Simulation summary

When transjordanite (Ni$_2$P) is calculated with the RPA on two polymorphs (on r²SCAN's orbitals), the RPA energy relative to the other polymorph is -39 meV per atom.